Simulation summary

compound  symmetry  method  formation energy [eV per atom]  measured
Rh2MoTi3  P4/mmm, no. 123  r2SCAN meta-GGA  -0.65  -
CaCu3Pt4O12  Im-3  r2SCAN meta-GGA  -0.93  -
L12 NiFe3  Pm-3m, no. 221  r2SCAN meta-GGA  0.02  -
clinopyroxene magnesium metagermanate  C2/c, no. 15  r2SCAN meta-GGA  -2.35  MgGeO3 (phase not stated): formation enthalpy = -1208.3 kJ/mol, or -2.5046 eV/atom (298 K)
PbCa2SiN4  I-42m, no. 121  r2SCAN meta-GGA  -0.59  -
Cr2Li4Si3O10  C2/c, no. 15  r2SCAN+U  -2.62  -
Fe5Ga2B2  Cmce  r2SCAN meta-GGA  -0.12  -
V3PaO6  R3, no. 146  r2SCAN meta-GGA  -2.91  -
Mg4In2Ga5  P2/m  r2SCAN meta-GGA  -0.09  -
NbMg2N3  C2/m, no. 12  r2SCAN meta-GGA  -1.22  -
FeVO4  Cmcm  r2SCAN meta-GGA  -2.15  FeVO4 (P-1): formation enthalpy = -277.72 kcal/mol (298 K)
Fe7Mn  Fm-3m, no. 225  r2SCAN meta-GGA  0.12  -
AlGa3N4  Pmn21, no. 31  r2SCAN meta-GGA  -0.90  -
Al3Fe4Ti2  P-3m1, no. 164  r2SCAN meta-GGA  -0.30  -
AlNb3C2  P63/mmc, no. 194  DFT (PBEsol)  -0.62  -
FeCo2B  Pnma  r2SCAN meta-GGA  -0.18  -
V3Mn4Al  Pmmm  r2SCAN meta-GGA  -0.29  -
Cu3Dy2KS5  Cmcm, no. 63  r2SCAN+rVV10  -1.47  -
ScNaTe2  R-3m, no. 166  r2SCAN meta-GGA  -1.42  -
Sb4S5Cl2  Pnma, no. 62  r2SCAN+rVV10  -0.52  -
CuInSnS4  Imma  r2SCAN+rVV10  -0.61  -
SrP3  C2/m  r2SCAN+rVV10  -0.79  -
Cd7Zr  Fm-3m, no. 225  r2SCAN meta-GGA  -0.04  -
LaRuSi3  I4mm  r2SCAN meta-GGA  -0.73  -
Co2ScSi2  I4/mmm, no. 139  r2SCAN meta-GGA  -0.72  -
BiMg2N  R-3m, no. 166  r2SCAN+rVV10  -0.66  -
Zn11Ni2  I-43m, no. 217  r2SCAN meta-GGA  -0.17  -
dinickel germanide  P63/mmc, no. 194  r2SCAN meta-GGA  -0.23  Ni2Ge (Pnma): formation enthalpy = -110.1 kJ/mol
V2Zn2CuO8  P-1, no. 2  r2SCAN+U+rVV10  -1.93  -
Co3NiCa4Si8O24  P1, no. 1  r2SCAN meta-GGA  -2.77  -
Ti4Cu3NaO12  Im-3, no. 204  r2SCAN meta-GGA  -2.37  -
SnAuY2  Amm2, no. 38  r2SCAN meta-GGA  -0.91  -